{"compound": "GaTlMg₁₀", "space_group": "No. 5", "system": "biaxial ε∥ = -3%, (001) plane", "method": "PBE", "cell length a [Å]": 10.48, "unit-cell edge length b [Å]": 5.346, "c-axis length [Å]": 9.855, "ρ_calc [g/cm³]": 3.259, "nearest-neighbor distance averaged over all atoms [Å]": 3.051, "min. Ga–1NN distance [Å]": 3.041}
{"compound": "Al₂Fe₂BaO₇", "space_group": "No. 15", "method": "PBE+U", "largest on-site spin moment [μ_B]": 4.180}
{"compound": "Cr₂WB₃", "space_group": "No. 38", "system": "biaxial ε∥ = -1%, (001) plane", "method": "PBEsol", "first-shell B bond distance (max.) [Å]": 1.823, "strain along the (001) plane normal [%]": 0.714}
{"compound": "Cu₃Ca₂Ba₂HgO₈", "space_group": "No. 123", "system": "biaxial ε∥ = +1%, (001) plane", "method": "PBE+D3", "theoretical VBM–CBM gap [eV]": 0.00}